CrCoP (Pnma), (001) surface plane, Cr-terminated, with P beneath and, on the other side, Cr-terminated, with P, Co, Co and P beneath
functional: r2SCAN meta-GGA
mean surface energy: 2.04 J/m²
mean tensile surface stress averaged over directions: 1.0 N/m

Ba4Si2Te5Se3 (P1), (100) surface plane, terminated by half a plane of Se, with Ba2SiTe2 and TeSe beneath and, on the other side, terminated by half a plane of Se, with Ba2SiTe2 beneath
functional: r2SCAN+rVV10
mean surface energy: 0.44 J/m²
mean tensile surface stress averaged over directions: 0.1 N/m